At the WC level, rock-salt ScS [Fm-3m] shows a D(E) averaged from about 0.2 eV below to about 0.2 eV above E_F of 0.507 states/eV per atom and a ⟨v_F⟩ of 7.542 10⁵ m/s. At the DFT-PBEsol level, La2AlNiO6 [#123] ((001) plane strained biaxially by -0.5%) shows a D(E) averaged from about 0.2 eV below to about 0.2 eV above E_F of 0.100 states/eV per atom, a spin polarization near the Fermi level of 0.62 %, an E_strain of 0.835 meV/atom and an average of the two in-plane principal stresses (tension taken as positive) of -2.205 GPa. At the DFT-PBEsol level, ordered ReS1.5Te0.5 [#156] shows a D(E) averaged from about 0.2 eV below to about 0.2 eV above E_F of 0.791 states/eV per atom, a spin polarization near the Fermi level of 6.94 % and a maximum atom-resolved spin moment of 0.305 Bohr magnetons. At the LAK level, Mg3Ir [P63/mmc] (remark: doubtful) shows a D(E) averaged from about 0.2 eV below to about 0.2 eV above E_F of 0.300 states/eV per atom.